With r2SCAN shifted to the HSE06 gap, we obtain for BaSc(BO₃)₂ (space group C2/c) a refractive index in the long-wavelength limit of 2.81, an ε_∞ of 7.87, a n(589 nm) of 1.27, a birefringence in the long-wavelength limit of 1.718, a birefringence value (Δn) at λ = 589 nm of 0.629 and a direct absorption onset at α = 1 μm⁻¹ of 0.65 eV.
With r2SCAN shifted to the HSE06 gap, we obtain for Ca₂PaP₃ (space group C2/m) a refractive index in the long-wavelength limit of 3.24, an ε_∞ of 10.5, a n(589 nm) of 4.45, a birefringence in the long-wavelength limit of 0.185, a birefringence value (Δn) at λ = 589 nm of 0.647 and a direct absorption onset at α = 1 μm⁻¹ of 1.79 eV.
Calculations on K₆PbF₈ (space group R3̄) with r2SCAN shifted to the HSE06 gap + SOC yield a refractive index in the long-wavelength limit of 1.50, an ε_∞ of 2.25, a n(589 nm) of 1.52, a birefringence in the long-wavelength limit of 0.002, a birefringence value (Δn) at λ = 589 nm of 0.002 and an Abbe number V_d of 45.
With r2SCAN+U shifted to the HSE06 gap, we obtain for AlCrMoO₆ (space group P4₂nm) a refractive index in the long-wavelength limit of 2.47, an ε_∞ of 6.09, a n(589 nm) of 2.71, a birefringence in the long-wavelength limit of 0.096, a birefringence value (Δn) at λ = 589 nm of 0.029 and a direct absorption onset at α = 1 μm⁻¹ of 2.32 eV.